First-principles data

rev-vdW-DF2 run on BBB adsorbed on Al/Sc-terminated Al3Sc(111) finished: nearest-neighbour B_ads–Al_surf distance = 2.05 Å, nearest-neighbour B_ads–Sc_surf distance = 2.32 Å, largest B-B bond length inside the adsorbate = 1.63 Å
rev-vdW-DF2 run on B2 adsorbed on Al-terminated Al3Ta(110) finished: nearest-neighbour B_ads–Al_surf distance = 2.06 Å, nearest-neighbour B_ads–Ta_surf distance = 2.40 Å, intramolecular B–B bond length of the adsorbed species = 1.63 Å
rev-vdW-DF2 run on B2 adspecies on the Al termination of Al3Ti(110) finished: nearest-neighbour B_ads–Al_surf distance = 2.10 Å, nearest-neighbour B_ads–Ti_surf distance = 2.32 Å, intramolecular B–B bond length of the adsorbed species = 1.65 Å